Compound	Theory	Remark	Result
F-43m CdTe(110) on I4/mmm Ba2ZrS4(001)	r2SCAN+rVV10 with HSE06 band edges	-	E_v(film) - E_v(substrate) 0.72 eV; E_c(film) - E_c(substrate) 0.65 eV
NiGa contact to CdZnTe2 (001)	r2SCAN	-	specific interfacial energy 1.07 J m⁻²
a-Hf0.7Sm0.3O1.85/GaN interface	r2SCAN with hybrid band edges	a learned potential made the glass; 4f levels left out	hole barrier height 0.938 eV
AuGa contact to AlGaN2 (10-10)	r2SCAN with HSE06 band edges	this method failed its lab check	electron injection barrier 1.72 eV; hole injection barrier 2.47 eV